At the GGA-PBEsol level, Mg3Y2CuAu (C2) (Amm2 order) shows a density of states within about 0.4 eV of the Fermi level of 0.634 states/eV per atom. At the GGA-PBEsol level, AgAl₂CuTe₄ (P1) (under biaxial strain of +3% in the (001) plane) shows an energy relative to the unstrained cell of 13.11 meV/atom and a mean in-plane stress, positive in tension of 2.430 GPa. According to DD-r²SCANH, Al₂Ba₂O₅ (P4/mmm) (at a pressure of 20 GPa) has a calculated smallest direct gap of 3.460 eV. According to rVV10, BSeS (P-1) has a volume of 23 Å³/atom. At the r²SCAN level, In₃N₅Sc₂ (C2/m) shows a hole mass (harmonic mean over directions) of 0.462 m_e. At the HSE12 level, CuNa₂S₄Sb (I4̄2m) shows a calculated smallest direct gap of 2.142 eV. At the GFN1-xTB (tight binding) level, PtS₁₀Ti₄ (C2/m) (under biaxial strain of +1% in the (001) plane) shows a calculated band gap of 0.3 eV. At the HSE12+SOC level, MgSr (Pm3̄m) shows a density of states within about 0.2 eV of the Fermi level of 0.667 states/eV per atom, a mean Fermi velocity of 6.717 10⁵ m/s, a shear modulus (Hill average) of 11.24 GPa, a Young's modulus (Hill average) of 28.31 GPa, an elastic constant C11 of 26.23 GPa and an elastic constant C12 of 16.32 GPa. At the r²SCAN level, BeMg₃N₂O (P4/mmm) shows an elastic constant C33 of 340.4 GPa, an elastic constant C44 of 48.93 GPa, a Poisson's ratio (Hill average) of 0.260, a longitudinal speed of sound in a polycrystal of 9.075 km/s, a transverse speed of sound in a polycrystal of 5.170 km/s and an elastic Debye temperature of 788.3 K. At the GGA-PBEsol level, AlCo₂Mn (Fm3̄m) (under biaxial strain of +0.8% in the (110) plane) shows a volume of 11 Å³/atom. According to MACE-MPA-0 (machine-learned potential), Mn₃Ta₅ (P4/mmm) has a volume of 15 Å³/atom. At the SevenNet-0 (machine-learned potential) level, CoMo₄Ru₃ (I4/mmm) shows an elastic constant C44 of 37.17 GPa, a Poisson's ratio (Hill average) of 0.450, a longitudinal speed of sound in a polycrystal of 5.191 km/s, a transverse speed of sound in a polycrystal of 1.561 km/s and an elastic Debye temperature of 217.2 K.